BaTiO3 in the perovskite structure with 1 Ca and 1 Zr substituting for Ba and Ti, respectively, per 8 f.u. (single quasirandom supercell, lattice fixed at its zero-stress parameters, R3m phase, a ≤ b ≤ c in pseudocubic notation, single-domain state at 0 K) was studied in DFT-PBEsol (remark: the same calculation in r2SCAN+rVV10 missed its lab check; the cell is polar, so this may be a frozen ferroelectric's response), where its mean static permittivity equals 58.4, its static permittivity along a equals 58.4, its static permittivity along b equals 58.4 and its static permittivity along c equals 58.4.